At the r2SCAN meta-GGA level, ErMn₂AlAs (space group I4mm, tetragonal) shows a net spin moment of 1.5 μB per atom.